Compound	Symmetry	System	Functional	Shortest B-C distance [Å]	Shortest B-Ta distance [Å]	Distance of B from the nearest ideal Ta site [Å]	Length of B's hop [Å]
hexagonal tantalum aluminum carbide (Ta2AlC)	P63/mmc	interstitial B diffusion, kick-out configuration with B in place of C at the energy minimum, taken at the highest saddle for 3D migration, with 2 C and 1 Ta around B	r2SCAN	1.57	2.01	1.51	3.69